* AgRhSi2 (P21/m): HSEsol density of states within about 0.2 eV of the Fermi level 0.194 states/eV per atom
* VCu (P4/mmm): r²SCAN volume 12.3 Å³ per atom
* MgScHf (I4mm): r²SCAN bulk modulus 66 GPa
* Ba2AlTaO6 (barium aluminum tantalate) (Fm-3m): GGA-PBEsol bulk modulus 176 GPa